Computed values

Formula  Symmetry  Case  Theory  Remark  Electronic DOS in a window of about ±0.2 eV centered on the Fermi energy [states/eV per atom]
Y2Ni2Sn(010) slab  No. 71  thickness t = 8.3 Å  r²SCAN  -  0.814
IrAuSn4  -  (101) surface slab, ~11 Å slab cut parallel to {111} of the cubic parent structure, with Pb occupying the outermost Sn sites  r²SCAN  -  0.373
NbW2Mo2S10  No. 8  nanosheet, 1-layer  r²SCAN  -  0.245
Zr2TaSe6  R-3  sheet, 2 layers  vdW-DF2  doubtful: the average over energy may be far from the value at the Fermi level itself, and can even change the other way  0.561